Calculated properties

AlAgSiO<sub>4</sub> [I-4] was studied in optB86b-vdW, where its atomic volume equals 13.6 Å^3/atom.